Computed values

## Au9AgIn2 (space group P4/mmm), neutral Au vacancy (site 4 of 4), 24-atom cell, from the pure elements
DFT (LDA) results
remark: doubtful: it includes the strain energy of another functional's geometry
E_form: 1.2 eV

## Co-Ir-Ga compound Co₃IrGa₄ (space group #47)
PET-OMat-S (machine-learned potential) results
E_f: -0.3 eV/atom